| compound | case | theory | remark | result |
|---|---|---|---|---|
| C substituting for O together with added F near the amorphous SiO2/amorphous InGaZnO4 interface (structural model 2) | 2.0 Å into the amorphous InGaZnO4 from interface 1 | DFT-r2SCAN | one site in one model; a nearby site is lower; a lower state of another sort isn't counted; includes a wider rearrangement of the stack; not checked against measurements | binding energy Eb referenced to an isolated F atom, positive for a bound state, with the defect charge unchanged at +2 3.94 eV |
| Sn substituting for Ga, with F added, near the a-Al2O3/a-InGaZnO4 interface | 0.6 Å into the amorphous InGaZnO4 from interface 1 | DFT-r2SCAN | one site in one model; includes a wider rearrangement of the stack; not checked against measurements | binding energy Eb referenced to an isolated F atom, positive for a bound state, with the defect charge unchanged at +1 1.15 eV |